Simulation summary

* BaCa₂S₃ (space group Immm): r2SCAN atomic volume 28 Å^3/atom
* ScMgAu₂ (space group P4/mmm): AM05 formation enthalpy -0.7 eV per atom